Calculated properties

crystal & system & theory & remark & H–Ge stretching force constant for the 2 nearest Ge neighbors [eV/Å²] & spring constant for stretching between hydrogen and the 3rd to 8th closest germanium atoms [eV/Å²] \\
\hline
germanium & hydrogen interstitial, in the q = +1 charge state & PBEsol & the host's gap nearly or wholly closes in this functional; rough, as an atom is too loosely held to be harmonic & 5.7 & 0.3 \\